First-principles data

O vacancy near the SiO2/4H-SiC(11-20) interface, 0.0 Å into the amorphous SiO2 from interface 1, total charge 0, reaction: Si-Si + H2 → Si-H + H-Si / HSE06 (remark: one path at one site in one model; may include a change elsewhere in the stack; the reactants have a lower arrangement; not checked against measurements) / energy of the initial state relative to the neutral site alone and H2 in the gas: 0.43 eV
intact Si–O bond near the amorphous SiO2/amorphous InGaZnO4 interface, 0.1 Å into the amorphous InGaZnO4 from interface 2, total charge 0, reaction: Si-O + H2 → Si-H + H-O / r2SCAN+rVV10 (remark: one path at one site in one model; an end point may not be fully relaxed; the path dips below its start; not checked against measurements) / energy of the initial state relative to the neutral site alone and H2 in the gas: 0.15 eV
oxygen vacancy (V_O) close to the interface between amorphous Al2O3 and amorphous InGaZnO4, 1.6 Å into the amorphous InGaZnO4 from interface 2, total charge 0, reaction: the O vacancy + H2 → 2 H on its cations / HSE06 (remark: one path at one site in one model; not checked against measurements) / energy of the initial state relative to the neutral site alone and H2 in the gas: 0.73 eV / energy of the transition state relative to the neutral site alone and H2 in the gas: 2.07 eV / energy of the final state relative to the neutral site alone and H2 in the gas: 1.09 eV
oxygen vacancy (V_O) close to the interface between amorphous Al2O3 and amorphous InGa3Zn2O8, 5.1 Å into the amorphous Al2O3 from interface 2, total charge 0, reaction: the O vacancy + H2 → 2 H on its cations / RPBE (remark: one path at one site in one model; the reactants have a lower arrangement; not checked against measurements) / energy of the initial state relative to the neutral site alone and H2 in the gas: 1.05 eV
an O vacancy near the interface of amorphous Al2O3 on bixbyite In2O3(001), 5.2 Å into the amorphous Al2O3 from interface 1, total charge 0, reaction: the O vacancy + H2 → 2 H on its cations / RPBE (remark: one path at one site in one model; not checked against measurements) / energy of the initial state relative to the neutral site alone and H2 in the gas: 1.11 eV / energy of the transition state relative to the neutral site alone and H2 in the gas: 2.10 eV / energy of the final state relative to the neutral site alone and H2 in the gas: -0.05 eV
intact Zn–O bond near the amorphous Al2O3/amorphous In3GaZn2O8 interface, 0.6 Å into the amorphous In3GaZn2O8 from interface 2, total charge 0, reaction: Zn-O + H2 → Zn-H + H-O / HISS (remark: one path at one site in one model; may include a change elsewhere in the stack; the reactants have a lower arrangement; not checked against measurements) / energy of the initial state relative to the neutral site alone and H2 in the gas: 1.65 eV